Computed values

With B3LYP-D4/C-PCM with no outer waters, we obtain for [Ga(NO₂)(H₂O)₅]²⁺ dissolved in water (octahedral, singlet, ligand bound by 1 O; ligand, in any protonation state: nitrite) a bond length from Ga to the ligand's O of 1.951 Å, a shortest bond length from Ga to water of 2.002 Å and a longest bond length from Ga to water of 2.019 Å. Calculations on [Ga(H₃SiO₄)(OH)(H₂O)₄]⁺ in aqueous solution (octahedral, singlet, ligand bound by 1 O, protonated at O ×3; ligand, in any protonation state: silicate) with B3LYP-D4/C-PCM with no outer waters yield a bond length from Ga to the ligand's O of 1.883 Å, a bond length from Ga to hydroxide of 1.857 Å, a shortest bond length from Ga to water of 2.075 Å and a longest bond length from Ga to water of 2.110 Å. With B3LYP-D4/C-PCM with no outer waters, we obtain for [Ga(H₃SiO₄)(H₂O)₅]²⁺ dissolved in water (octahedral, singlet, ligand bound by 1 O, protonated at O ×3; ligand, in any protonation state: silicate) a bond length from Ga to the ligand's O of 1.868 Å, a shortest bond length from Ga to water of 2.019 Å and a longest bond length from Ga to water of 2.042 Å. With B3LYP-D4/C-PCM with no outer waters, we obtain for [Ga(H₃SiO₄)₂(H₂O)₄]⁺ in aqueous solution (octahedral, singlet, ligand bound by 2 O, protonated at O ×6; ligand, in any protonation state: silicate) a bond length from Ga to the ligand's O of 1.882 Å, a shortest bond length from Ga to water of 2.069 Å and a longest bond length from Ga to water of 2.081 Å.